{"compound": "Zn2CuSr", "space_group": "R3m, rhombohedral", "method": "r²SCAN", "mean Bader effective charge QB of Sr [e]": 1.34, "mean Bader effective charge QB of Cu [e]": -0.61, "mean Bader effective charge QB of Zn [e]": -0.36}
{"compound": "ordered ScSb0.5P0.5", "space_group": "R-3m, rhombohedral", "method": "r²SCAN", "density of electronic states at εF [per eV per atom]": 0.18}
{"compound": "CrZnKF6", "space_group": "P-31c, trigonal", "method": "r2SCAN+U shifted to the HSE06 gap", "photon energy at which the direct absorption coefficient reaches 1 μm⁻¹ [eV]": 6.04, "calculated onset–gap separation (E_onset − E_gap) [eV]": 0.06, "photon energy at which the direct absorption coefficient reaches 10 μm⁻¹ [eV]": 8.37, "direct optical absorption coefficient α at λ = 589 nm [per μm]": 0.00, "photovoltaic efficiency limit of a 0.5 μm film from direct optical transitions [%]": 0.0}
{"compound": "Sn3AlNb12", "space_group": "Pmmm, orthorhombic", "method": "r²SCAN", "occupation n_4d per Nb atom": 4.3, "normalized first moment of the occupied Nb 4d projected density of states about EF [eV]": -1.79, "occupation n_3p per Al atom": 2.2, "normalized first moment of the occupied Al 3p projected density of states about EF [eV]": -2.41, "occupation n_5s per Sn atom": 1.2, "normalized first moment of the occupied Sn 5s projected density of states about EF [eV]": -8.34}
{"compound": "AuCuCsS2", "space_group": "Cmme, orthorhombic", "method": "r2SCAN+rVV10", "ΔEf [eV per atom]": -0.64}
{"compound": "C16H18ClNO", "space_group": "P-1, triclinic", "method": "r2SCAN+rVV10", "occupation n_2p per C atom": 2.9, "barycentre of the filled part of the C 2p band referenced to the valence band edge Ev [eV]": -4.52, "occupation n_1s per H atom": 0.7, "barycentre of the filled part of the H 1s band referenced to the valence band edge Ev [eV]": -5.04, "occupation n_2p per O atom": 4.7, "barycentre of the filled part of the O 2p band referenced to the valence band edge Ev [eV]": -3.25}
{"compound": "AlAgSeS", "space_group": "Cc, monoclinic", "method": "r²SCAN", "occupation n_4d per Ag atom": 9.9, "barycentre of the filled part of the Ag 4d band referenced to the valence band edge Ev [eV]": -2.80, "occupation n_3p per Al atom": 1.6, "occupation n_4p per Se atom": 4.8, "barycentre of the filled part of the Se 4p band referenced to the valence band edge Ev [eV]": -2.55, "occupation n_3p per S atom": 4.8}
{"compound": "LiCoPtS4", "space_group": "Imma", "method": "r²SCAN", "ΔEf [eV per atom]": -0.72}
{"compound": "ordered AgGe0.5Si0.5Te2", "space_group": "Fmm2, orthorhombic", "method": "r2SCAN+rVV10", "ΔEf [eV per atom]": -0.01}
{"compound": "C10H24AlN3", "space_group": "P-1, triclinic", "method": "r2SCAN+rVV10", "hole mass 12° off the bc-plane normal [m_e]": 6.9, "hole eff. mass (22° from [10−1]) [m_e]": 9.9, "hole effective mass at 16° from the b axis [m_e]": 31}
{"compound": "CdSeO4·H2O", "space_group": "P21/c, monoclinic", "method": "r²SCAN", "elastic stiffness C44 [GPa]": 28.6, "elastic stiffness C55 [GPa]": 27.8, "elastic stiffness C66 [GPa]": 13.0, "elastic stiffness C15 [GPa]": 22.1, "elastic stiffness C25 [GPa]": 2.3, "elastic stiffness C35 [GPa]": 11.8}
{"compound": "ZnIO4H", "space_group": "Cc, monoclinic", "method": "r2SCAN+rVV10", "hole eff. mass (5° from [101]) [m_e]": 1.1, "hole eff. mass (b direction) [m_e]": 2.5, "hole eff. mass (2° from [10−1]) [m_e]": 7.2}
{"compound": "Ba2Tb2Mn4O11", "space_group": "Ibam", "method": "r2SCAN+U", "total moment (4f moments not included) [μB per formula unit]": 0.00}
{"compound": "Au2MgCa2", "space_group": "C2/m, monoclinic", "method": "r²SCAN", "Im ε_inter at ħω = 0.5 eV": 86, "Im ε_inter at ħω = 0.75 eV": 49, "Im ε_inter at ħω = 1 eV": 31, "Im ε_inter at ħω = 1.25 eV": 25, "Im ε_inter at ħω = 1.5 eV": 18, "Im ε_inter at ħω = 2 eV": 8.8}
{"compound": "Ba6Pt2N", "space_group": "P21/c", "method": "r²SCAN", "density of electronic states at εF [per eV per atom]": 0.73}
{"compound": "Sr2PdGe2", "space_group": "C2/m", "method": "r²SCAN", "resistivity–mean free path product along the worst axis [×10⁻¹⁶ Ω m²]": 111}
{"compound": "Mg4IrPt3", "space_group": "P4/mmm", "method": "r²SCAN", "average interband ε₂ between 800 and 2500 nm": 46}
{"compound": "CoNaCsBr4", "space_group": "P21/m, monoclinic", "method": "r2SCAN+U+rVV10", "Bader volume averaged over Cs sites [Å^3]": 39.0, "Bader volume averaged over Na sites [Å^3]": 10.4, "Bader volume averaged over Co sites [Å^3]": 13.4, "Bader volume averaged over Br sites [Å^3]": 40.9}
{"compound": "RbPaBi2", "space_group": "R-3m", "method": "r2SCAN+rVV10", "occupation n_4p per Rb atom": 6.0, "barycentre of the filled part of the Rb 4p band referenced to the valence band edge Ev [eV]": -11.52, "occupation n_6d per Pa atom": 2.8, "occupation n_5f per Pa atom": 1.6, "barycentre of the filled part of the Pa 5f band referenced to the valence band edge Ev [eV]": -0.40, "occupation n_6s per Bi atom": 1.6}
{"compound": "In2CuHf6", "space_group": "P-62m, hexagonal", "method": "r²SCAN", "volume-specific absorption cross-section σ_abs/V of a small sphere in H₂O (400–700 nm) [μm²/μm³]": 18, "volume-specific absorption cross-section σ_abs/V of a small sphere in H₂O (700–1350 nm) [μm²/μm³]": 5.8}
{"compound": "AgGa8Al2", "space_group": "P4/mmm", "method": "r²SCAN", "Bader volume averaged over Ag sites [Å^3]": 21.2, "Bader volume averaged over Ga sites [Å^3]": 18.3, "Bader volume averaged over Al sites [Å^3]": 13.8}
{"compound": "ordered ScPt2In0.5Al0.5", "space_group": "P-3m1, trigonal", "method": "r²SCAN", "plasma energy [eV]": 4.52, "rms Fermi velocity ⟨v_F²⟩^(1/2) [×10⁵ m/s]": 4.84, "ρλ [×10⁻¹⁶ Ω m²]": 13.5, "minimum plasma frequency [eV]": 3.79, "max. plasma freq. [eV]": 4.85, "ρλ along the most favorable axis [×10⁻¹⁶ Ω m²]": 12.0}
{"compound": "RhTiZr", "space_group": "Imma, orthorhombic", "method": "r²SCAN", "plasma energy [eV]": 3.32, "rms Fermi velocity ⟨v_F²⟩^(1/2) [×10⁵ m/s]": 3.19, "ρλ [×10⁻¹⁶ Ω m²]": 15.0, "minimum plasma frequency [eV]": 3.23, "max. plasma freq. [eV]": 3.47, "ρλ along the most favorable axis [×10⁻¹⁶ Ω m²]": 13.7}
{"compound": "Cu2S3O12", "space_group": "R-3, rhombohedral", "method": "r²SCAN", "K/G": 1.54, "P-wave velocity VP [km s⁻¹]": 5.66, "transverse speed of sound [km s⁻¹]": 3.34, "Debye velocity [km s⁻¹]": 3.70, "TD [K]": 479, "minimum phonon thermal conductivity [W m-1 K-1]": 1.3}